Simulation summary

r2SCAN+U gives KNiPO4 (Pna21) a formation energy per atom of -2.20 eV per atom.
r²SCAN predicts that TlTi3Te6 (P-3m1) has a formation energy per atom of -0.76 eV per atom.
r²SCAN predicts that Ba₃RuO₇ (P4/mbm) has a formation energy per atom of -2.01 eV per atom.
r2SCAN+rVV10 gives La₄Ir₂I₃ (P3̄m1) a formation energy per atom of -1.28 eV per atom.
r2SCAN+rVV10 gives ThFe2Si2 (I4/mmm) a formation energy per atom of -0.55 eV per atom.
r2SCAN+rVV10 predicts that Ba₃Pt₄Bi₄ (Immm) has a formation energy per atom of -0.75 eV per atom.
r2SCANh gives SrZn₂O₃ (Pmn2₁) a formation energy per atom of -2.03 eV per atom.
r2SCAN+D4 gives Bi₂Se (P3̄m1) a formation energy per atom of -0.24 eV per atom.
r2SCAN+rVV10 gives NdMg (Pm-3m) a formation energy per atom of -0.12 eV per atom.
vdW-DF-cx predicts that SbTeSe₃ (P1̄) has a formation energy per atom of -0.08 eV per atom.
r2SCAN+rVV10 predicts that TaRhGa (P6̄2m) has a formation energy per atom of -0.58 eV per atom.
r²SCAN predicts that rock-salt ThN (Fm3̄m) has a formation energy per atom of -1.73 eV per atom. In experiments on it, the formation enthalpy is -93.5 kcal/mol, or -2.03 eV/atom (single crystal, 298 K).
r²SCAN predicts that NdMn2Si2 (I4/mmm) has a formation energy per atom of -0.62 eV per atom.
r²SCAN gives Sr3CdIrO6 (R-3c) a formation energy per atom of -2.22 eV per atom.
r²SCAN gives Pd₆Cd₂B (Fm3̄m) a formation energy per atom of -0.43 eV per atom.
r²SCAN predicts that Fe5Ni7 (P4/mmm) has a formation energy per atom of -0.11 eV per atom.
r2SCAN+rVV10 predicts that Pr₄Cu₂O₇ (C2/m) has a formation energy per atom of -2.88 eV per atom.
r2SCAN+rVV10 gives Co₃Ni₁₃ (Im3̄m) a formation energy per atom of 0.01 eV per atom.
GGA-PBEsol gives ScNiBC (P4/nmm) a formation energy per atom of -0.59 eV per atom.
r²SCAN gives Pd5ZnSe (P4/mmm) a formation energy per atom of -0.34 eV per atom.
r²SCAN gives TlNbO4 (C2/c) a formation energy per atom of -1.99 eV per atom.
r²SCAN predicts that Sc₂SnO (Pnma) has a formation energy per atom of -1.94 eV per atom.
HSE predicts that ordered In₁.₅Ga₀.₅O₃ (R3̄) has a formation energy per atom of -1.69 eV per atom.
r2SCAN+rVV10 predicts that Fe₁₂As₅ (R32) has a formation energy per atom of -0.01 eV per atom.
r²SCAN gives Sc₄O (Cmm2) a formation energy per atom of -1.27 eV per atom.
HSE06+D3 predicts that AgCd2AlTe4 (I-42m) has a formation energy per atom of -0.43 eV per atom.
DFT-LDA gives HfSBr (R3m) a formation energy per atom of -1.41 eV per atom.
r²SCAN predicts that Zn2TiON2 (Cmc21) has a formation energy per atom of -1.24 eV per atom.
r²SCAN predicts that TiCu₃Al₂ (P6₃/mmc) has a formation energy per atom of -0.28 eV per atom.
r²SCAN gives YB6 (Pm-3m) a formation energy per atom of -0.47 eV per atom.
r2SCAN+rVV10 gives rock-salt PbSe (Fm-3m) a formation energy per atom of -0.67 eV per atom. As measured, it has a formation enthalpy of -102.9 kJ/mol, or -0.5332 eV/atom (298 K).
r2SCAN+rVV10 predicts that As2OS2 (P-1) has a formation energy per atom of -0.48 eV per atom.